As measured, GeSb2Te4 (phase not stated) has a formation enthalpy of -0.136 eV/atom. With DFT (LDA), we obtain for tetragonal GeSb2Te4 [I-4m2] a heat of formation of 0.0 eV atom⁻¹.
Experimentally, AgGaTe2 (I-42d) has a formation enthalpy of -140.2 kJ/mol. Calculations on AgGaTe2 [R-3m] with DFT (r2SCAN) (remark: doubtful: it includes the strain energy of another functional's geometry) yield a heat of formation of -0.1 eV atom⁻¹.
With PBE+D3(BJ), we obtain for hexagonal GaBNP [P-6m2] a heat of formation of -0.1 eV atom⁻¹.
With DFT (r2SCAN), we obtain for tetragonal SrPbF4 [P4/mmm] (remark: doubtful: it includes the strain energy of another functional's geometry) a heat of formation of -3.5 eV atom⁻¹.